Calculated properties

compound; space group; case; theory; remark; volume per atom [Å³ per atom]
Cd3SbI3; Pm; -; GGA-PBEsol; -; 40.2
Pt2SnHfSe8; P2/m; -1.5% biaxial strain parallel to (001); rev-vdW-DF2; -; 23.2
Ni4RuHf; F-43m; -; PET-OMat-S (machine-learned potential); -; 12.7
IrCr2; Fd-3m; -0.5% biaxial strain parallel to (001); HSE; -; 11.9
BiCu2Ba2As; P-6m2; P-6m2 configuration, 0% heteroatomic pairs; r²SCAN; -; 28.1
Ag2NiPd9; P4/mmm; -3% biaxial strain parallel to (001); r²SCAN; doubtful; 14.7
FeIr3; Cmcm; -1% biaxial strain parallel to (001); GGA-PBEsol; -; 13.2
TiRuCo2Si5; P3m1; -; r²SCAN; -; 13.8
Ag4Be2SiGeSe8; Amm2; -; MS1; -; 22.7
ScGaCu2S4; I-4; -; MACE-MPA-0 (machine-learned potential); -; 20.3
Ti3Si4C7; R3m; +1.6% biaxial strain parallel to (0001); r²SCAN; -; 11.8
Sn3Cd2ZnO6; P4mm; -; rev-vdW-DF2; -; 17.2
NbSn2S3Se3; R3; at 6 GPa; r²SCAN+rVV10; -; 21.5
Y4ScSb5; I4/m; -; r²SCAN; -; 29.1
Ga3Co2Mg2; C2/m; -1% biaxial strain parallel to (001); PET-OMat-S (machine-learned potential); -; 15.5
CdHgSTe; R3m; +1% biaxial strain parallel to (0001); PET-OMat-S (machine-learned potential); -; 32.0